Computed values

Task: estimate the r²SCAN result for the As$_{Si}$ defect (8-fold site) in Hf$_5$Si$_4$ (space group P6$_3$/mcm) (6.25% As).
Answer: lattice constant a 8.117 Å, lattice constant c 5.571 Å, mean distance from the doped site to its 8 nearest neighbours 2.685 Å and change in volume per atom 0.396 %